HSE06 run on diamond cubic silicon, defect pair of a substitutional Se dopant and a substitutional N dopant (Se_Si–N_Si), charge 0, spin 1/2, about C3v symmetry, nucleus: Si with 1 N at 1.83 Å and 3 Si at 2.36 to 2.43 Å, 4.62 Å from the atom with the most spin, mean of 3 alike (remark: the cell is far too small for this state; sensitive to the k-mesh; rough, as it's sensitive to the k-mesh; the isotropic part lacks core polarization) finished: isotropic HFCC of ²⁹Si = -4.32 MHz, ²⁹Si dipolar hyperfine coupling T (A∥ = a_iso + 2T) = -1.11 MHz
DD-PBE0 on HSE06 geometries run on 3C-silicon carbide, defect pair of B replacing C and Al replacing Si (B_C–Al_Si), 3C polytype, charge -1, spin 1/2, about C3v symmetry, nucleus: Si with 3 C at 1.89 to 1.91 Å and 1 B at 1.91 Å, 1.91 Å from the atom with the most spin, mean of 3 alike (remark: the isotropic part lacks core polarization) finished: isotropic HFCC of ²⁹Si = 18.1 MHz, ²⁹Si dipolar hyperfine coupling T (A∥ = a_iso + 2T) = -1.67 MHz